Q: What does HSE give for a Fe-on-Ni substitution in Cu3Au-type PtNi3 (1/24 substitution) (remark: doubtful: the cell isn't fully relaxed)?
A: The mean density of states in a window of roughly ±0.4 eV centred on EF is 0.377 states/eV per atom, the spin polarization near the Fermi level is -55.37 %, the total spin moment ms of the cell is 27.76 μB and the maximum spin magnetic moment on a single atom is 3.625 μB.

Q: What does HSE give for a LiLuSTe(11-20) slab (P3m1) (film thickness 12.2 Å)?
A: The mean distance to the closest neighbouring atom is 2.532 Å, the film thickness measured between the outermost atomic centers is 10.98 Å and the shortest interatomic distance is 2.337 Å.

Q: What does GGA-PBEsol give for RuRh5Al6 (Immm) (remark: without LO-TO splitting)?
A: The highest optical phonon frequency at Γ is 370 cm-1.

Q: What does r²SCAN+rVV10 give for a MoPt3Pd3(0001) slab (P63/m) (film thickness 4.5 Å)?
A: The mean density of states in a window of roughly ±0.2 eV centred on EF is 1.116 states/eV per atom.

Q: What does SevenNet-l3i5+D3(BJ) (machine-learned potential) give for neutral H in an interstitial position in CsClF6 (R-3) (24-atom simulation cell, with respect to the elemental phases)?
A: The ΔEf is -3.0 eV.

Q: What does r²SCAN+SOC give for the (010) surface of NbW2Mo3 (Cmmm) (9.5 Å film)?
A: The computed VBM–CBM gap is 0.0 eV.

Q: What does r²SCAN+SOC give for a Br-on-I substitution (2-fold site) in a sheet of ScOI (12.5% Br substitution) (remark: doubtful)?
A: The ionization potential is 5.9 eV.

Task: estimate the BEEF-vdW result for LaRhPdGa2 (I-4m2).
Answer: mean density of states in a window of roughly ±0.4 eV centred on EF 0.662 states/eV per atom

Task: estimate the r²SCAN result for a S-on-C substitution in Hf2Ti2CN3 (P4/mmm) (1/4 substitution).
Answer: energy of substitution 0.5 eV

Q: What does r²SCAN give for the (001) surface of Sr5Sn2 (C2/c) (8.4 Å film)?
A: The E_vac − E_CBM is 2.8 eV.

Q: What does SOGGA give for a La6Al7(10-11) slab (R-3m) (film thickness 14.9 Å)?
A: The electron work function is 2.9 eV.

Task: estimate the r²SCAN result for the (100) surface of CaNiGe (P4/nmm) (8.3 Å film).
Answer: surface energy σ 1.0 J m-2